With HSE12s, we obtain for the (100) surface of Ni6SnTe2 (space group I4mm) (5.6 Å film) a work function Φ of 4.63 eV. With LDA, we obtain for the (0 0 1) tetragonal YC2 surface (space group I4/mmm) (12.3 Å thick film) (remark: doubtful: it includes the strain energy of another functional's geometry) a surface energy σ of 1.31 J/m². With r2SCAN, we obtain for the (010) surface of Co5PdNi6 (space group Cmmm) (5.2 Å film) a work function Φ of 4.67 eV. With r²SCAN+SOC, we obtain for orthorhombic Ba2PbF6 (space group Immm) (remark: doubtful: it includes the strain energy of another functional's geometry) a formation energy from the elements of -3.59 eV/atom. Calculations on the (1 1 0) tetragonal RhPt2Al3 surface (space group P4/mmm) (8.2 Å thick film) with optB86b-vdW yield a work function Φ of 5.05 eV. With HSE12s, we obtain for a two-dimensional structure of monoclinic AsSe2 (space group C2/m) (number of layers: 3) a theoretical minimum vertical band gap of 1.833 eV. With r2SCAN, we obtain for Sb substituting for Sn in SnGeBi2Se5 (space group Cm) (1 in 4) a cell length a of 13.26 Å, a unit-cell edge length b of 5.917 Å, a c of 9.348 Å, a ⟨d⟩ from the doped site to its 6 NNs of 2.937 Å and a volume change per atom of -0.579 %. Calculations on a sodium substitutional on hafnium in monoclinic HfGeO4 (space group C2/c) (1 of 4 replaced) with SevenNet-0 (machine-learned potential) yield an energy of substitution of 11.71 eV. Calculations on the (001) surface of Nb2Sn3 (space group Cmce) (10.6 Å film) with HSE06 (remark: doubtful: it includes the strain energy of another functional's geometry) yield a surface energy σ of 1.48 J/m². Calculations on the (1 0 0) orthorhombic ZnAlNO surface (space group Pca2_1) (11.0 Å thick film) with OFR2 (remark: doubtful: it includes the strain energy of another functional's geometry) yield a surface energy σ of 1.70 J/m². Calculations on Al substituting for Cd (site 2 of 2) in MgCd2Hg4Te7 (space group P1) (1 in 4) with PET-OMat-S (machine-learned potential) yield an energy of substitution of 0.11 eV. Calculations on the (1 0 1) tetragonal Nb5Al3 surface (space group I4/mcm) (11.3 Å thick film) with r2SCAN yield a work function Φ of 4.09 eV. Calculations on a neutral sulfur-site vacancy (next to 1 Ca, 2 Pb and 3 Sr) in monoclinic Sr2CaPbS4 (space group P2/m) (32 atoms per supercell, pure elements as reference) with r²SCAN+rVV10 (remark: doubtful: it includes the strain energy of another functional's geometry) yield a defect formation enthalpy ΔHf of 4.24 eV. Calculations on trigonal ScNi2P2 (space group P-3m1) with HSE06 yield a density of states within about 0.4 eV of the Fermi energy of 0.537 states/eV per atom. Calculations on a neutral In vacancy (next to 4 P) in In3GaP2Sb2 (space group R3m) (32-atom cell) with HSEsol yield a density of states within about 0.4 eV of the Fermi energy of 0.232 states/eV per atom. With PBEsol, we obtain for tetragonal La3NdS4F4 (space group I4mm) a net magnetization of 0.25 μB/atom. With r2SCAN, we obtain for a zirconium substitutional on scandium (14-fold site) in orthorhombic Sc5Ge3 (space group Fmmm) (1 of 20 replaced) an energy of substitution of 0.40 eV. With rVV10, we obtain for a neutral germanium self-interstitial in rhombohedral GaGeSe (space group R-3m) (supercell size: 24 atoms) a theoretical HOMO-LUMO gap of 0.000 eV. Calculations on the (1 0 0) orthorhombic YCo2AlC surface (space group Cmcm) (5.7 Å thick film) with r2SCAN yield a density of states within about 0.2 eV of the Fermi energy of 0.708 states/eV per atom. Calculations on Hg substituting for Zn in Zr3Pt2PdZn3 (space group P31m) (1 in 9) with LDA yield a density of states within about 0.4 eV of the Fermi energy of 0.639 states/eV per atom. With HSE03, we obtain for a sheet of monoclinic VTe2 (space group C2/m) (1 layer) a density of states within about 0.2 eV of the Fermi energy of 0.371 states/eV per atom, a DOS spin polarization near EF of 45.60 % and a maximum local spin moment of 1.907 μB. With HSE06, we obtain for the (0 0 1) orthorhombic Ti6AuGa5 surface (space group Immm) (17.7 Å thick film) a density of states within about 0.2 eV of the Fermi energy of 0.567 states/eV per atom. With HSE06, we obtain for AlBSb2 (space group I-42d) a theoretical band gap of 0.64 eV. Calculations on the (11-20) trigonal CsNaPH surface (space group P3m1) (10.2 Å thick film) with optB86b-vdW yield an IP of 3.00 eV.